gaseous MnCp(CO)(CNMe)⁺, sextet, cation of: carbonyl(cyclopentadienyl)(methyl isocyanide)manganese by ωB97X-D3(BJ) (remark: a ground state's spin is unsure) -> Hirshfeld atomic charge of Mn 0.42 e, Hirshfeld (stockholder) charge of coordinated cyclopentadienyl 0.03 e, net Hirshfeld charge on coordinated CO 0.19 e, Hirshfeld charge on MeNC 0.36 e, Hirshfeld atomic spin population of manganese 4.53, Hirshfeld spin density on the cyclopentadienyl ligand 0.30